First-principles data

Formula	Space group	Theory	Remark	Result
monoclinic AlB$_3$N$_4$	Cm, No. 8	GFN1-xTB (tight binding)	doubtful: it relaxed to a cell whose proportions differ from the given one's by over 8%	average volume per atom 9.4 Å³/atom
tetragonal CMgSc$_2$Sn	P4/mmm, No. 123	PBEsol	doubtful	basal-plane resistivity due to electron-phonon scattering at room temperature 29.93 micro-ohm cm; phonon-limited electrical resistivity ρ$_c$ at room temperature 19.35 micro-ohm cm; electron-phonon coupling constant λ 0.095; conduction-electron mean free path at room temperature 26.12 nm